Computed values

We ran r2SCAN+rVV10 on AsSI (P21/c) and found that its effective hole mass mh* along the direction of largest mass is 5.13 m₀, its VB1–VB2 splitting at the VBM is 0.46 eV, its minimum energy separation to the next conduction band for states near the CBM is 0.09 eV, its minimum splitting between the top two valence bands near the VBM is 0.00 eV and its averaged effective mass of the heavier carrier type (electron or hole) is 1.80 m₀.
When boron orthophosphate (BPO4) (Pa-3, cubic) is calculated with HSE, the calculated band gap is 9.20 eV.
We ran r2SCAN+rVV10 with independent particles and HSE06's gap on delafossite silver indium oxide and found that its IPA optical dielectric constant is 4.65, its spread of the absorption onset energy E_onset between polarisations is 0.83 eV, its photovoltaic efficiency limit for an absorber thickness of 500 nm is 1.7 % and its absorption coefficient at 589 nm is 0.00 per μm.
We ran a learned potential, quasi-harmonic to first order, on a structure that the potential relaxed and DFT didn't on MgNi3B2 (P6222) and found that its linear thermal expansion coefficient αc at 300 K calculated with a machine learning interatomic potential is 8.3 ppm/°C.